low-density amorphous structure of InGaZnO₄ at 4.75 grams per cubic centimetre, H atom (neighbours Ga at 1.57 Å (which has 3 O); nearest O at 2.73 and 2.86 Å) at an O vacancy holding one H (charge +1; as H on metal; the missing O was bonded to 2 In and 1 Ga; nearest metals Ga at 1.7 Å, In at 2.1 Å, Zn at 3.3 Å, In at 3.4 Å and In at 3.6 Å) by LAK on r2SCAN geometries (remark: such values missed their lab check, which had only other elements; a learned potential made the glass; includes a lasting rearrangement of the glass) → electric quadrupole coupling constant C_Q of the ²H nucleus 0.073 MHz, asymmetry parameter of the nuclear quadrupole interaction 0.06